First-principles data

| crystal | space group | method | remark | enthalpy of formation [eV atom⁻¹] |
|---|---|---|---|---|
| TaNbN | P$\bar{3}$m1, no. 164 | DFT-r2SCAN | - | -0.9 |
| Y$_6$MoSb$_2$ | P$\bar{6}$2m, no. 189 | PET-MAD-S 1.6 (machine-learned potential) | - | -0.7 |
| CoGaGe | Pnma | DFT-HSE06 | - | 0.0 |
| stannite Cu2HgSiTe4 | I-42m | AM05 | doubtful: it includes the strain energy of another functional's geometry | -0.1 |